{"compound": "Na2BeGeP2", "space_group": "P3m1", "method": "N12", "elastic constant C33 [GPa]": 64.58, "elastic constant C44 [GPa]": 9.36, "VRH Poisson's ratio": 0.265}
{"compound": "La2AsBi", "space_group": "P4/mmm, #123", "method": "DFT (PBEsol)", "elastic constant C33 [GPa]": 149.9, "elastic constant C44 [GPa]": 21.37, "VRH Poisson's ratio": 0.261, "longitudinal sound velocity vl (polycrystalline) [km/s]": 3.823, "transverse wave speed cT in a polycrystalline solid [km/s]": 2.173, "elastic-constant Debye temperature TD [K]": 226.7}